Calculated properties

compound, space group, theory, result
V4OF11, P1, r2SCAN+U shifted to the HSE06 gap, direct-transition absorption onset at α = 1 × 10⁴ cm⁻¹ 2.86 eV; calculated absorption onset relative to the band gap 0.09 eV; direct-transition absorption onset at α = 10 × 10⁴ cm⁻¹ 3.17 eV; direct absorption coefficient at 589 nm 0.00 per μm; ideal PCE at 0.5 μm absorber thickness (direct transitions only) 6.2 %
La2TeF4, R-3m, HSE, calculated band gap 3.22 eV
HfPd6Te, P4/mmm, r²SCAN, resistivity–mean free path product along the worst axis 21.1 ×10⁻¹⁶ Ω m²
Au6ZnGe, I4/mmm, r²SCAN, calculated band gap 0.00 eV